Simulation summary

formula & system & functional & remark & BDE at 0 K [eV] \\
\hline
gas-phase dissociation CoF(iPr-amd) → CoF + iPr-amd & iPr-amd: N,N'-diisopropylacetamidinato & r²SCAN-D4//ωB97X-D3(BJ) & not checked against measurements; a ground state's spin is unsure & 4.01 \\